First-principles data

[rSCAN] tetragonal IrCoAl2 (space group P4/mmm, tetragonal), uniaxially strained by -2% along [110]: net moment = 0.09 μB/atom
[PBE+D3(BJ)] AuIn (space group Pm-3m) (remark: doubtful): mean Fermi velocity = 9.960 10⁵ m/s
[MACE-MPA-0 (machine-learned potential)] tetragonal In2YAlN4 (space group I-4, tetragonal): bulk modulus = 125 GPa
[GW (G₀W₀@PBE)] tetragonal ZrOS (space group P-4m2, tetragonal), under 5 GPa pressure: calculated smallest direct gap = 2.118 eV
[mBJ] triclinic CdSnSiGeO7 (space group P1, triclinic) (remark: doubtful): hole mass (harmonic mean over directions) = 2.250 m_e
[PET-OMat-S (machine-learned potential)] trigonal Cd4SSe2Te (space group P3m1, trigonal): volume = 30.5 Å³/atom
[PBE+D3] antiperovskite La3InN (space group Pm-3m), at 1 GPa: density of states within about 0.2 eV of the Fermi level = 0.514 states/eV per atom
[PBE+U] rhombohedral CoNiO2 (space group R-3m, rhombohedral): volume = 9.5 Å³/atom
[MACE-MPA-0 (machine-learned potential)] SrSnNb2O6 (space group P4/mmm): shear modulus (Hill average) = 50.88 GPa, Young's modulus (Hill average) = 139.8 GPa, elastic constant C11 = 326.7 GPa, elastic constant C12 = 117.6 GPa, elastic constant C13 = 119.2 GPa, elastic constant C33 = 293.7 GPa
[PET-OMAD-S (machine-learned potential)] trigonal Ca2NH (space group P-3m1, trigonal) (remark: without LO-TO splitting): top optical phonon = 743 cm-1
[r2SCAN meta-GGA] monoclinic Hf2ZrTiO8 (space group Cm, monoclinic), under 8 GPa pressure: volume = 12.9 Å³/atom
[PBE+D3(BJ)] trigonal LaLuO3 (space group P3m1, trigonal): hole mass (harmonic mean over directions) = 5.043 m_e